{"formula": "TaWS4", "sg": "Amm2", "xc": "r2SCAN+rVV10", "ΔE_f [eV atom⁻¹]": -1.05}
{"formula": "Ga4CuTi5", "sg": "P4/mmm", "xc": "r2SCAN meta-GGA", "ΔE_f [eV atom⁻¹]": -0.44}
{"formula": "BiIn4", "sg": "C2/m", "xc": "r2SCAN+rVV10", "ΔE_f [eV atom⁻¹]": 0.03}
{"formula": "LaPdZn2Si", "sg": "Imm2", "xc": "r2SCAN meta-GGA", "ΔE_f [eV atom⁻¹]": -0.65}